First-principles data

crystal & system & functional & remark & result \\
\hline
dried amorphous SiO2, with strained, exposed Si and 1.4 free OH per nm² & reaction O-H* + InMe3 → O-InMe2* + CH4 (first ligand exchange), simulation box cross-sectional area: 1.45 nm2 & HSE06-D3(BJ)//r²SCAN+rVV10 with a ωB97M-V cluster correction & not checked against measurements; may bind too strongly, as part of the slab is held; one patch of a glass that a learned potential made & E_ads before reaction (negative = bound) -0.93 eV \\
Ge(100)-2×1 with the dangling bond of every dimer atom saturated by one H & etch step (*Ge)Ge(OH)3 + H2O(g) → *GeH + Ge(OH)4(g) (H2O breaking the last Ge-Ge back bond; once the site has reacted with 2 H2O), simulation box with 1.28 nm² in-plane area & rev-vdW-DF2//r²SCAN+rVV10 & not checked against measurements & E_ads of the reactant (negative if bound) -0.45 eV \\
bare Si(111), with adatoms and rest atoms (2×2) & etch step NF3(g) → F (on 1 Si) + NF2 (on 1 Si) (NF3 breaking its N-F bond), 1.54 nm² cell & rev-vdW-DF2//r²SCAN+rVV10 & not checked against measurements & reactant adsorption energy before reaction (negative means binding) -0.19 eV; energy of the product relative to the separated reactants -4.69 eV \\